Task: estimate the DFT-PBE result for a (110) slab of MnFeNi2 in Pmmm (4.2 Å film).
Answer: mean density of states in a window of roughly ±0.2 eV centred on E_F 0.925 states/eV per atom, spin polarization near the Fermi level -63.10 % and highest spin magnetic moment among all atomic sites 3.739 Bohr magnetons

Task: estimate the DFT-PBEsol result for a (110) slab of ZrPtGe in F-43m (6.5 Å film).
Answer: surface energy 2.12 J/m^2

Q: What does vdW-DF-cx give for HfSnSe2S2 in Cm (remark: doubtful)?
A: The m_e* is 0.44 m₀.

Task: estimate the DFT-PBE result for a neutral selenium-site vacancy (VSe) (next to 3 Bi and 3 Sb) in a sheet of ordered BiSbSe1.5Te1.5 (20-atom cell).
Answer: valence band maximum below the vacuum level 5.13 eV

Task: estimate the DFT (LDA) result for selenium at the sulfur position (SeS) in ordered W0.5Mo0.5STe in P-6m2 (1 in 8) (remark: doubtful: it includes the strain energy of another functional's geometry).
Answer: substitutional energy 0.40 eV

Q: What does SCAN give for Al2B2PN3 in Pm (remark: doubtful: it includes the strain energy of another functional's geometry)?
A: The E_form is -0.64 eV atom⁻¹.

Q: What does DFT-PBEsol give for a sheet of In2GaSe3?
A: The ⟨d_NN⟩ is 2.545 Å, the vertical distance between the top and bottom atoms is 5.601 Å, the length of lattice vector a is 3.889 Å, the b lattice parameter is 23.67 Å, the average distance from Ga to its 4 nearest neighbors is 2.509 Å and the average distance from In to its 4 nearest neighbors is 2.653 Å.

Q: What does rev-vdW-DF2 give for zinc at the indium position (ZnIn) in hafnium indium carbide MAX phase (1 in 8)?
A: The mean density of states in a window of roughly ±0.4 eV centred on E_F is 0.305 states/eV per atom.

Q: What does DFT-PBEsol give for a (11-20) slab of InGaAlAs3 in P3m1 (6.2 Å film) (remark: doubtful: it includes the strain energy of another functional's geometry)?
A: The surface energy is 0.70 J/m^2.

Task: estimate the r2SCAN+D3(BJ) result for a sheet of beta-GaS in P63/mmc (4 layers).
Answer: valence band maximum below the vacuum level 6.02 eV
In the lab, GaS (P63/mmc) shows an ionisation energy of 6.5 eV.

Task: estimate the DFT-PBE result for a (0001) slab of Fe2Ni in P-3m1 (12.3 Å film).
Answer: magnetic moment per atom 2.04 μB/atom

Task: estimate the DFT-PBEsol result for nickel at the cobalt position (NiCo) in Fe7Co in Im-3m (1 in 4).
Answer: mean density of states in a window of roughly ±0.4 eV centred on E_F 0.878 states/eV per atom, spin polarization near the Fermi level 10.81 %, net spin magnetic moment per cell 70.56 Bohr magnetons and highest spin magnetic moment among all atomic sites 2.372 Bohr magnetons